Simulation summary

Sc4Te3S9 (Cm)
functional: LDA
remark: doubtful: it includes the strain energy of another functional's geometry
ΔH_mix relative to ScTe3 (Cmcm) and ScS3 (Cmcm): -31.66 meV/atom